## cubic Mg2Sc6N (space group No. 225)
HSE results
calculated energy band gap: 0.00 eV

## B1 aluminum phosphide
HSE results
remark: doubtful
N(E) within ~0.4 eV of E_F: 0.220 states/eV per atom

## hexagonal PdZn3 (space group No. 194)
GGA-PBEsol results
resistivity ρ at 300 K: 7.4 μΩ·cm

## trigonal RbPtO6I (space group No. 149), (11-20) biaxial strain, ε_∥ = +1.6%, ε_⊥ = 0
N12-SX results
calculated energy band gap: 3.79 eV

## BaMgS2 (space group Cmcm)
SevenNet-l3i5 (machine-learned potential) results
remark: without LO-TO splitting
highest phonon wavenumber at q = 0 (without LO–TO splitting): 388 cm^-1

## WNbGeSi3 (space group Cm)
LDA results
N(E) within ~0.2 eV of E_F: 0.262 states/eV per atom

## hexagonal NaCuS (space group No. 194)
AFQMC results
atomisation energy per atom: 3.356 eV atom⁻¹

## tetragonal Fe5S4 (space group No. 87)
PET-OMat-S (machine-learned potential) results
V/N: 13.1 Å^3/atom